Simulation summary

InAl$_{3}$Ga$_{2}$N$_{6}$ (space group Pm, No. 6) was studied in TPSS, where its enthalpy of mixing ΔH$_{mix}$ from the Pm end members InGa$_{5}$N$_{6}$ and InAl$_{5}$N$_{6}$ equals -4.385 meV atom⁻¹.

Within PBE, InAl4GaN6 (space group Pm) is found to have an enthalpy of mixing ΔH$_{mix}$ from the Pm end members InGa$_{5}$N$_{6}$ and InAl$_{5}$N$_{6}$ of -0.700 meV atom⁻¹.